Simulation summary

Task: estimate the r2SCAN+rVV10 with HSE06 band edges result for the point defect N_O in In2MoO4(TeO3)2 (P2_1/c) (site 4e at 0.08 0.05 0.33).
Answer: emission FWHM at 300 K for electron capture in charge state 0 0.65 eV

Q: What does HSE06 give for a random alloy of Cu2ZnSn0.125Ge0.875S4 (Pmn2_1)?
A: The calculated E_gap is 1.69 eV.

Q: What does r2SCAN+rVV10 give for C26H22Bi2Br6S4 (P-1)?
A: The monolayer electron affinity χ is 3.28 eV, the layer thickness z_max − z_min from atomic coordinates is 6.44 angstrom, the basal spacing of the crystal is 6.72 angstrom and the closest atomic contact between neighboring layers is 2.06 angstrom.

Q: What does HSE06 give for the (110) facet of ordered BeSn0.5Si0.5As2 (I-4) (top layer As, then BeSi, from the bulk band edges)?
A: The EA is 4.17 eV.

Q: What does r2SCAN with HSE06 band edges give for the point defect H_i in silver dimolybdate (P-1) (remark: further charges may be stable)?
A: The charge-state transition level (0/1+) referenced to the VBM is 2.27 eV and the charge-state transition level (0/1+) under the CBM is 0.82 eV.

Q: What does HSE06 give for the point defect Mn_Pm in Cs3Pr2PmS6 (C2/m) (remark: 4f levels left out)?
A: The charge-state transition level (1+/3+) referenced to the VBM is 0.45 eV, the charge-state transition level (1+/3+) under the CBM is 2.55 eV, the charge-state transition level (0/1+) referenced to the VBM is 0.66 eV, the charge-state transition level (0/1+) under the CBM is 2.34 eV, the charge-state transition level (1-/0) referenced to the VBM is 0.99 eV and the charge-state transition level (1-/0) under the CBM is 2.01 eV.

Task: estimate the HSE06 result for the (113) facet of alpha-mercuric iodide (top layer I, then Hg, from the bulk band edges).
Answer: ionisation energy 6.76 eV

Q: What does r2SCAN+rVV10 give for bismuth thiophosphate (P2_1/c)?
A: The layer thickness z_max − z_min from atomic coordinates is 5.36 angstrom, the basal spacing of the crystal is 7.02 angstrom and the closest atomic contact between neighboring layers is 3.56 angstrom.

Q: What does r2SCAN give for Cu hopping between interstitial positions in germanium (singly positive) (remark: The lowest form's or the saddle's largest moves, in the smaller cell and then in HSE06, add up to over 0.8 Å, so HSE06's value is less sure)?
A: The three-dimensional migration energy is 0.07 eV.

Task: estimate the r2SCAN result for the Sn_Ga-S_N associate in gallium nitride (remark: at or just beyond a band edge in HSE06).
Answer: charge-state transition level (0/1+) referenced to the VBM 2.63 eV

Task: estimate the r2SCAN with HSE06 band edges result for the point defect N_O in orthorhombic calcium zirconate (site 8d at 0.2 0.56 0.7).
Answer: unpaired-electron count n_unp at a net charge of +3 0.00, unpaired-electron count n_unp at a net charge of +2 1, unpaired-electron count n_unp at a net charge of +1 0.00, unpaired-electron count n_unp at a net charge of 0 1 and unpaired-electron count n_unp at a net charge of -1 0.00

Task: estimate the HSE06 result for the (001) facet of CrPSe3 (P2_1/m) (top layer PSe, then 2 Se, from the bulk band edges).
Answer: EA 4.39 eV

Task: estimate the r2SCAN with HSE06 band edges result for F vacancy in SrY2F8 (C2/m) (site 8j at 0.19 0.14 0.57) (remark: further charges may be stable).
Answer: luminescence band width at 300 K for capture of a hole by the defect with charge 0 0.84 eV

Q: What does r2SCAN+rVV10 with HSE06 band edges give for the point defect V_F in RhSF (P3m1) (in the growth that favours it most) (remark: further charges may be stable)?
A: The formation energy for EF in the middle of the band gap is 1.35 eV.

Task: estimate the r2SCAN+rVV10 with HSE06 band edges result for N on Te's site in Al2Te5 (C2/m) (site 4i at 0.18 0 0.61, in the growth that favours it most).
Answer: formation energy for EF in the middle of the band gap 1.75 eV

Task: estimate the r2SCAN result for the (001) facet of stoiberite (Cu5V2O10) (top layer Cu, then 2 O, CuO and CuVO).
Answer: atom-projected moment m of the Cu atoms closest to the surface 0.58 μ_B